ScZnIn2 (space group P4/mmm, tetragonal) was studied in rMS-RPBEl, where its formation energy equals -0.36 eV/atom.